Simulation summary

compound, space group, case, theory, remark, average electron effective mass [m_0], lab value
TeAsI, No. 11, (100)-plane biaxial strain: -1.2%, HSE06+D3, -, 0.28, -
SnS (tin(II) sulfide), No. 11, same cell size and shape as SnSe, rVV10, -, 0.22, "unstrained SnS (orthorhombic, Pnma): electron mass = 0.45 m_e (density-of-states)"
Mg2ZrGeO6, No. 146, -, TPSS, -, 1.03, -
C20H8Br2Mn2O8S2, No. 2, -, DFT-r2SCAN, -, 3.69, -
Ca3Bi3As2PS3, No. 8, -, r2SCAN+D3(BJ), -, 0.48, -
Ba2N6BrF, No. 6, -, DFT-PBEsol, -, 0.98, -
CaIn2GeCl6, No. 146, -, DFT-r2SCAN, -, 0.91, -
NaAg3HfTe4, No. 215, -, DFT-r2SCAN, -, 2.61, -
MgBeZn4S6, No. 8, +2% strain applied along the [100] axis, GLLB-SC, -, 0.26, -
Ca2PtO4, No. 65, at p = 3 GPa, DFT-HSE06, -, 1.06, -
CaNb2Se6, No. 12, -, DFT-r2SCAN, -, 1.27, -
LuAlH6, No. 166, at p = 8 GPa, DFT-r2SCAN, doubtful, 0.32, -
CuNCO, No. 11, -, rev-vdW-DF2, doubtful: it relaxed to a cell whose proportions differ from the given one's by over 8%, 1.21, -
CdTiN2, P3m1, -, rVV10, -, 0.27, -
Al2ClBr5, No. 6, -, r2SCAN+D3(BJ), -, 0.45, -
Li2BaGeO4, No. 121, -, PBEsol+D3(BJ), -, 0.46, -
LiAg2SbCl6, No. 146, -, DFT-r2SCAN, -, 0.90, -
Al2GeSe, I-42d, -2.4% biaxial strain in the (001) plane, r2SCAN+D3(BJ), -, 0.33, -
trirutile magnesium tantalate, -, (001)-plane biaxial strain: -1.5%, DFT-PBEsol, -, 1.34, -
RbHg2AlTe4, No. 23, -, MGGAC, -, 0.28, -
C7H8O2Te, No. 2, at p = 4 GPa, r2SCAN+D3(BJ)-ATM, doubtful: the cell isn't fully relaxed, 1.52, -
PbCdF4, No. 123, at p = 20 GPa, DFT-PBEsol, -, 0.41, -
PbZn3SSe3, No. 156, -, DFT-r2SCAN, -, 0.84, -
YLuO3, No. 167, -, DFT-PBEsol, -, 0.46, -